Calculations on an F atom (bonded to Ge of the surface) of reacted NF3 (split into FN (on Ge and Si), F (on Si) and F (on Ge)) on clean p(2×2)-reconstructed Si0.5Ge0.5(100) surface with asymmetric dimers (0.82 nm⁻² coverage) with r2SCAN+rVV10 (remark: one random arrangement of the alloy; other products may be lower) yield a r(F_ads–Ge_surf) of 1.75 Å and a perpendicular height above the outermost heavy atom of the adsorbate-free substrate of 0.9 Å.